We ran MS-B86bl on neutral Ti_Ta in Ti5TaSb2 in P-4m2, no. 115 (32-atom cell) and found that its electronic density of states near the Fermi level (within about 0.4 eV) is 1.348 states/eV per atom. When neutral v_Zn (next to 6 Ga and 4 Zn) in LaZn5Ga7 in C2, no. 5 (26-atom cell) is calculated with HSE12s, the electronic density of states near the Fermi level (within about 0.4 eV) is 0.299 states/eV per atom. When Bi substituting for Te (4-fold site) in Sc4GeTe4 in C2/m (1 in 24) is calculated with r²SCAN+SOC, the electronic density of states near the Fermi level (within about 0.4 eV) is 0.166 states/eV per atom. We ran HSE12s on Sc2FePt in Fm-3m, no. 225 and found that its electronic density of states near the Fermi level (within about 0.4 eV) is 0.188 states/eV per atom. We ran r2SCAN on neutral Pd_i in BaPdBiSb in P21/m, no. 11 (32-atom cell) and found that its electronic density of states near the Fermi level (within about 0.4 eV) is 0.370 states/eV per atom. When Heusler ScPd2Pb is calculated with rMS-RPBEl, the electronic density of states near the Fermi level (within about 0.4 eV) is 0.460 states/eV per atom. We ran HSEsol on neutral v_Zr in Mg2ZrRh in C2/m, no. 12 (32-atom cell) and found that its electronic density of states near the Fermi level (within about 0.4 eV) is 0.469 states/eV per atom. When CeNi2Ge2 in I4/mmm, no. 139 is calculated with PBEsol (remark: doubtful), the electronic density of states near the Fermi level (within about 0.4 eV) is 2.010 states/eV per atom.